Calculations on the gas-phase formation of ZrClF3 and Al(CH3)2F from ZrF4 and Al(CH3)2Cl via ligand exchange with ωB97X-D3(BJ) yield a Zr-Cl distance (new bond in the first product) of 2.34 Å, a Zr-Cl Mayer bond order (new bond in the first product) of 1.04, a Hirshfeld charge on the Zr in the first product of 0.96 e, a Al-F distance (new bond in the second product) of 1.67 Å, a Al-F Mayer bond order (new bond in the second product) of 1.06 and a Hirshfeld charge on the Al in the second product of 0.65 e.